DFT results

[r²SCAN] GdNi2O4 [Fd-3m]: volume = 12 Å³/atom
[r²SCAN] LiIn3 [Pnma], (102) surface: work function = 3.9 eV